We ran HISS on orthorhombic Pd4Cu5(001) (space group No. 71) (10.6 Å thick film) (remark: doubtful: it includes the strain energy of another functional's geometry) and found that its surface energy is 1.53 J/m2.
When trigonal Na2Nb2Se3S(11-20) (space group No. 156) (8.7 Å thick film) is calculated with PBEsol, the surface energy is 1.11 J/m2.
When tetragonal Pd2Cu(110) (space group No. 139) (9.6 Å thick film) is calculated with HISS (remark: doubtful: it includes the strain energy of another functional's geometry), the surface energy is 1.55 J/m2.
We ran r2SCAN on hexagonal Hf4AuZnN2(11-20) (space group No. 187) (4.8 Å thick film) and found that its surface energy is 1.93 J/m2.
When the (110) surface of Pb4SnSSe4 (space group I4/m) (13.5 Å film) is calculated with PBEsol, the surface energy is 0.34 J/m2.
We ran GAM on orthorhombic HfFeB4(010) (space group No. 65) (9.0 Å thick film) and found that its surface energy is 3.27 J/m2.
We ran MACE-MPA-0+D3(BJ) (machine-learned potential) on perovskite SmRhO3(001) (5.3 Å thick film) and found that its surface energy is 1.65 J/m2.
When tetragonal Sr2NiH5(100) (space group No. 107) (10.3 Å thick film) is calculated with optB88-vdW (remark: doubtful: it includes the strain energy of another functional's geometry), the surface energy is 0.94 J/m2.
When the (100) surface of Y2ZrCo2 (space group Immm) (7.5 Å film) is calculated with vdW-DF-C09 (remark: doubtful: it includes the strain energy of another functional's geometry), the surface energy is 1.88 J/m2.
We ran SCAN+rVV10 on orthorhombic magnesium telluride(010) (space group No. 59) (21.0 Å thick film) (remark: doubtful: it includes the strain energy of another functional's geometry) and found that its surface energy is 0.33 J/m2.
We ran HISS on tetragonal NbW2Ge2Si4(110) (space group No. 107) (4.6 Å thick film) (remark: doubtful: it includes the strain energy of another functional's geometry) and found that its surface energy is 2.29 J/m2.
When tetragonal RhAg8(110) (space group No. 139) (12.0 Å thick film) is calculated with MACE-MPA-0 (machine-learned potential), the surface energy is 0.80 J/m2.
We ran HSE06 on the (110) surface of IrGaGe2 (space group Cmcm) (10.7 Å film) (remark: doubtful: it includes the strain energy of another functional's geometry) and found that its surface energy is 1.31 J/m2.
When tetragonal ScFeC2(100) (space group No. 129) (6.6 Å thick film) is calculated with PBEsol+SOC (remark: doubtful: it includes the strain energy of another functional's geometry), the surface energy is 2.33 J/m2.
We ran r2SCAN on monoclinic Tl4SSe(010) (space group No. 12) (6.5 Å thick film) and found that its surface energy is 0.23 J/m2.
When the (11-20) surface of RbLi2InCl6 (space group R-3) (12.7 Å film) is calculated with PBEsol, the surface energy is 0.21 J/m2.
When orthorhombic cadmium telluride(001) (space group No. 62) (11.5 Å thick film) is calculated with LDA (remark: doubtful: it includes the strain energy of another functional's geometry), the surface energy is 0.17 J/m2.
When orthorhombic YbPtGe(010) (space group No. 62) (8.7 Å thick film) is calculated with r2SCAN (remark: doubtful), the surface energy is 1.32 J/m2.
We ran PET-OMat-S (machine-learned potential) on the (11-20) surface of CrMoCN (space group P-3m1) (6.9 Å film) and found that its surface energy is 2.77 J/m2.
We ran HSE06 on monoclinic TiSnS4(001) (space group No. 14) (9.1 Å thick film) (remark: doubtful: it includes the strain energy of another functional's geometry) and found that its surface energy is -0.39 J/m2.
When the (001) surface of AgAs2 (space group P21/c) (3.9 Å film) is calculated with PBEsol, the surface energy is 0.57 J/m2.
We ran PBEsol on the (11-20) surface of ScHf2Zr4 (space group R-3m) (7.9 Å film) and found that its surface energy is 1.80 J/m2.
When the (100) surface of SrAgZn2In (space group Imm2) (6.5 Å film) is calculated with PBEsol, the surface energy is 0.83 J/m2.
When the (111) surface of K2GeF6 (space group Fm-3m) (14.2 Å film) is calculated with r2SCAN+rVV10, the surface energy is 0.21 J/m2.
We ran SCAN+rVV10 on scheelite dysprosium vanadate(001) (5.6 Å thick film) (remark: doubtful: it includes the strain energy of another functional's geometry) and found that its surface energy is 0.79 J/m2.
When trigonal IrCo(10-11) (space group No. 164) (6.6 Å thick film) is calculated with HISS (remark: doubtful: it includes the strain energy of another functional's geometry), the surface energy is 2.74 J/m2.
We ran LDA on tetragonal NbAu2Ag(110) (space group No. 123) (4.1 Å thick film) (remark: doubtful: it includes the strain energy of another functional's geometry) and found that its surface energy is 1.98 J/m2.
We ran AM05 on monoclinic Mg3MoN4(100) (space group No. 12) (9.0 Å thick film) (remark: doubtful: it includes the strain energy of another functional's geometry) and found that its surface energy is 0.66 J/m2.
We ran HISS on the (010) surface of RbAu2PSe4 (space group I222) (16.0 Å film) (remark: doubtful: it includes the strain energy of another functional's geometry) and found that its surface energy is 0.08 J/m2.
When the (101) surface of Nb5Ir4Pd (space group P4/mmm) (5.6 Å film) is calculated with r2SCAN+SOC (remark: doubtful: it includes the strain energy of another functional's geometry), the surface energy is 2.84 J/m2.
We ran HSE06 on the (110) surface of Fe5Co3PdNi (space group P4mm) (7.6 Å film) (remark: doubtful: it includes the strain energy of another functional's geometry) and found that its surface energy is 2.13 J/m2.
When the (110) surface of Y3ScIr4 (space group P4/mmm) (11.6 Å film) is calculated with PET-OMat-S (machine-learned potential), the surface energy is 1.41 J/m2.